First-principles data

Calculations on CoAu2CuSn4 (space group P3m1) with HSE06 yield a computed band gap E_g of 0.00 eV. Calculations on Ca1 In4 Ti2 (space group I4/mmm) with HSE06 yield a computed band gap E_g of 0.00 eV.